{"compound": "ZrCo4Cu", "space_group": "F-43m", "system": "spins tetrahedral", "method": "PBEsol", "largest spin moment on one atom [μB]": 0.253, "energy relative to the parallel start [meV per Co atom]": 60.77}
{"compound": "PbGe2F6", "space_group": "#12", "method": "vdW-DF-cx", "remark": "doubtful: it includes the strain energy of another functional's geometry", "energy of formation [eV per atom]": -2.23}